Within RPBE//rev-vdW-DF2, MoO2Br2* → MoOBr2* + O* on Mo(110) already carrying 10.7 × 10¹⁴ Si adatoms/cm² (lateral cell area: 1.12 nm²) (remark: an adsorbed state may be short-lived; the barrier may be far too high, as the path may not begin at the reactant's lowest pose; only an estimate, as no saddle converged) is found to have a barrier height from the adsorbed reactant to the transition state of 0.75 eV.

Within HISS + one-dimensional multiphonon theory with HSE06 coupling, Cu on Hf's site in monoclinic HfO2 [P21/c] (net spin 1 μB at charge 0 and 2 μB at charge -1, in a metastable form at charge -1) (remark: the same atoms are lower as another defect; the host also self-traps holes; near or past the s-wave limit, so it only shows fast capture; such values missed their lab check badly, and real capture can be far faster) is found to have a direct multiphonon hole capture cross-section at 300 K, charge state -1 of 1.2e-14 cm².